{"compound": "amorphous In-Ga-Zn oxide (In:Ga:Zn = 4:2:3)", "system": "Zn atom (bonded to 5 O; 3.69 Å from the defect) at an O vacancy (charge 0; the missing O was bonded to 4 In; nearest metals In at 2.2 Å, In at 2.2 Å, In at 2.4 Å, In at 2.4 Å and In at 3.1 Å)", "method": "DFT-r2SCAN", "remark": "such values missed their lab check; a learned potential made the glass", "nuclear quadrupole coupling constant C_Q of ⁶⁷Zn [MHz]": 18.5, "η_Q": 0.48}
{"compound": "(2×1) Si(001) with H termination everywhere else", "system": "band of the antisymmetric Si-H stretch of SiH3 bonded to Ge (2 modes per cell) at the reacting site after the step Si2H6(g) → SiH3* + SiH3* (at neighbouring atoms of two dimers in one row (bare Si and bare Ge)), slab model with a cell area of 2.4 nm²", "method": "r2SCAN+rVV10", "remark": "the product may have lower forms", "ν̃_harm of the band's lowest-wavenumber component [cm^-1]": 2215, "upper end of the band's harmonic frequency range [cm^-1]": 2220}